DFT results

cesium sodium telluride (Cs5Na3Te8) (Cm) / vdW-DF-cx (remark: doubtful: it includes the strain energy of another functional's geometry) / ΔE_mix vs. Pbam NaTe and Pbam CsTe 29.87 meV per atom